1. orthorhombic Ag1 H1 S1 [Aem2], (100) plane strained biaxially by +1.5%, remaining dimensions unchanged: LDA (remark: doubtful: it relaxed to a cell whose proportions differ from the given one's by over 8%; without LO-TO splitting) highest optical phonon frequency at Γ 2160 cm-1
2. tetragonal magnesium copper phosphide (MgCu4P2) [P42/mnm], -2.4% (001) biaxial strain: r2SCAN computed Eg 0.00 eV
3. rhombohedral calcium cadmium zinc selenide (CaCd2Zn2Se5) [R3m]: HSE06 min. optical phonon freq. at Γ (imag. as negative) 16.08 cm-1
4. trigonal rubidium scandium selenide (RbScSe2) [P-3m1], at the lattice parameters of KScSe2: HSE06 computed Eg 2.41 eV